The reaction O-H* + (O)2AlEt* → (O)3Al* + C2H6 (later ligand exchange; following O-H* + AlEt3 → O-AlEt2* + C2H6 and then O-H* + O-AlEt2* → (O)2AlEt* + C2H6; the grafted Al is bonded to one Al, two O and one OH of the surface) on hydroxylated α-Al2O3(0001), with 15.3 bridging OH per nm² (1.37 nm² cell) was studied in RPBE//r2SCAN+rVV10 (remark: not checked against measurements), where its reaction energy including product desorption equals 1.32 eV and its ΔE_rxn (separated products, best site found) equals 0.99 eV. Within optB88-vdW//rev-vdW-DF2, the reaction Mo(NO)* → Mo* + NO* on Mo(110) (remark: this method puts whole depositions too far uphill; a ligand is bound by another atom than usual) is found to have a reaction energy with each species adsorbed separately of -0.01 eV. the reaction CH2CO* → CHCO* + H* on Ir(111) was studied in optB88-vdW//rev-vdW-DF2 (remark: not checked against measurements), where its reaction energy with each species adsorbed separately equals -0.22 eV. Within optB88-vdW//rev-vdW-DF2, CH3CCH2* → CH3CCH* + H* on C49 TiSi2(021) (Si-terminated, a < c < b setting) (remark: not checked against measurements) is found to have a reaction energy with each species adsorbed separately of -0.01 eV. The reaction [C6H6N]* + AlMe3 → Me* + [C6H6N]AlMe2* (AlMe3 = trimethylaluminium) at a full inhibitor layer of aniline (bound by aniline → C6H6N* + ½ H2; 1.9 per nm²) on clean Ru(0001) (surface cell area 1.57 nm²) was studied in rev-vdW-DF2//r2SCAN+rVV10 (remark: not checked against measurements), where its final-state energy with products adsorbed, relative to reactants at infinite separation equals -1.11 eV. The reaction Ru(tmm)(CO)3 → Ru(tmm)(CO)2* + CO* (Ru(tmm)(CO)3 = tricarbonyl(trimethylenemethane)ruthenium) at a full inhibitor layer of pivalic acid (bound by tBuCOOH → C5H9O2* + ½ H2; 3.4 per nm²), less one molecule per cell, on clean Cu(111) (surface cell area 1.48 nm²) was studied in r2SCAN+rVV10 (remark: not checked against measurements; the inhibitors move aside, over an unknown barrier), where its final-state energy with products adsorbed, relative to reactants at infinite separation equals -1.28 eV. Within HSE06-D3(BJ)//r2SCAN+rVV10, the reaction O-H* + Ru(tmm)(CO)3 → O-Ru(CO)3(tmm·H)* (Ru(tmm)(CO)3 = tricarbonyl(trimethylenemethane)ruthenium) at a full inhibitor layer of (dimethylamino)trimethylsilane (bound by SiMe3(NMe2) + H* → SiC3H9* + C2H7N; 2.8 per nm²) on a-SiO2 slab with 4.1 surface OH per nm² (surface cell area 1.45 nm²) (remark: not checked against measurements; one patch of a glass that a learned potential made; the slab has a lower form) is found to have a final-state energy with products adsorbed, relative to reactants at infinite separation of 1.69 eV. Within optB88-vdW//rev-vdW-DF2, the reaction of adsorbed Al(CH3)3Cl with adsorbed Rh(CO)2 to form adsorbed Al(CH3)2Cl and Rh(CH3)(CO)2 on Rh(211) (remark: this method puts whole depositions too far uphill; a pose with a barely broken bond is lower) is found to have a reaction energy with each species adsorbed separately of -1.30 eV.